| crystal | space group | case | functional | AMSET thermopower at 600 K for 10¹⁹ cm⁻³ hole doping [μV/K] | AMSET-calculated p-type power factor maximized over carrier concentration at 600 K [μW/(cm K²)] | AMSET best-axis power factor S²σ at optimal hole doping at 600 K [μW/(cm K²)] | AMSET p-type PF_best/PF_worst at 600 K and the optimal doping for the best axis | peak p-type ZT at 600 K with an assumed lattice thermal conductivity |
|---|---|---|---|---|---|---|---|---|
| rhombohedral ordered Mg0.5Cd0.5Se2 | R-3, no. 148 | temperature: 600, bands: hse06, carriers: holes, doping: 19 | AMSET without the carriers' screening of phonons (r2SCAN's bands fitted to HSE06's, with spin-orbit coupling) | 466 | 17.1 | 17.2 | 1.0 | 0.68 |